With DFT-r2SCAN, we obtain for the (110) surface of TiIrSn (F-43m) an E<sub>surf</sub> of 1.60 J m⁻².
Calculations on the (10-11) surface of Ti4CuO2 (P-3m1) with DFT-r2SCAN yield an E<sub>surf</sub> of 1.61 J m⁻².
Calculations on the (102) surface of NdNi2Sn2 (P4/nmm) (no spin) with DFT-r2SCAN yield an E<sub>surf</sub> of 1.21 J m⁻².
With DFT-r2SCAN, we obtain for the (201) surface of SrLa8Sc7O24 (P-1) an E<sub>surf</sub> of 1.06 J m⁻².
Calculations on the (0001) rhombohedral PtB surface (R-3m) with DFT-r2SCAN yield an E<sub>surf</sub> of 2.24 J m⁻².
Calculations on the (10-2) monoclinic Bi<sub>3</sub>SbTe<sub>6</sub> surface (P2<sub>1</sub>/m) with r2SCAN+rVV10 yield an E<sub>surf</sub> of 0.20 J m⁻².
Calculations on the (100) rock-salt LaSe surface (Fm-3m) with r2SCAN+rVV10 yield an E<sub>surf</sub> of 0.70 J m⁻².
With r2SCAN+rVV10, we obtain for the (100) surface of LaPd2Sb2 (P4/nmm) an E<sub>surf</sub> of 1.00 J m⁻².
Calculations on the (10-12) trigonal MnAs<sub>2</sub>O<sub>6</sub> surface (P-31m) with r2SCAN+U yield an E<sub>surf</sub> of 0.90 J m⁻².
With DFT-r2SCAN, we obtain for the (012) orthorhombic CaNbO<sub>3</sub> surface (remark: perhaps lowered by a distortion) an E<sub>surf</sub> of 1.29 J m⁻².
With DFT-r2SCAN, we obtain for the (100) tetragonal Sr<sub>12</sub>Ga<sub>14</sub>O<sub>33</sub> surface (I-4) (remark: perhaps lowered by a distortion) an E<sub>surf</sub> of 1.16 J m⁻².
With DFT-r2SCAN, we obtain for the (110) tetragonal MoBe<sub>12</sub> surface (I4/mmm) an E<sub>surf</sub> of 2.50 J m⁻².
With DFT-r2SCAN, we obtain for the (103) tetragonal Zr<sub>4</sub>PdGa surface (I422) an E<sub>surf</sub> of 1.85 J m⁻².
Calculations on the (211) tetragonal CaMg<sub>8</sub>Ni<sub>4</sub> surface (I4/mmm) (no spin) with DFT-r2SCAN yield an E<sub>surf</sub> of 1.02 J m⁻².
With DFT-r2SCAN, we obtain for the (100) orthorhombic perovskite SrPbO<sub>3</sub> surface an E<sub>surf</sub> of 1.02 J m⁻².
With DFT-PBEsol, we obtain for the (210) tetragonal Zr<sub>3</sub>P surface (P4<sub>2</sub>/n) an E<sub>surf</sub> of 2.04 J m⁻².
With DFT-r2SCAN, we obtain for the (11-20) WFe<sub>2</sub> Laves phase surface an E<sub>surf</sub> of 2.91 J m⁻².
Calculations on the (0001) surface of Sc8ZrTi9B36 (R-3m) with DFT-r2SCAN yield an E<sub>surf</sub> of 3.55 J m⁻².
Calculations on the (10-12) hexagonal Zr<sub>2</sub>Co<sub>3</sub>Ga surface (P6<sub>3</sub>/mmc) with DFT-r2SCAN yield an E<sub>surf</sub> of 1.99 J m⁻².
With DFT-r2SCAN, we obtain for the (10-2) surface of Ca3La4O9 (Cc) an E<sub>surf</sub> of 1.05 J m⁻².
Calculations on the (010) orthorhombic ZnBe<sub>2</sub>S<sub>3</sub> surface (Fdd2) with DFT-r2SCAN yield an E<sub>surf</sub> of 0.62 J m⁻².
Calculations on the (20-1) surface of Cu2ZnGeTeS3 (Cm) with r2SCAN+rVV10 (remark: may be polar) yield an E<sub>surf</sub> of 0.61 J m⁻².
Calculations on the (10-1) monoclinic CuMg<sub>2</sub>V<sub>2</sub>O<sub>8</sub> surface (P2<sub>1</sub>/c) with r2SCAN+U yield an E<sub>surf</sub> of 0.94 J m⁻².
With DFT-PBEsol, we obtain for the (111) surface of Ta11RuSi24 (C2) an E<sub>surf</sub> of 2.13 J m⁻².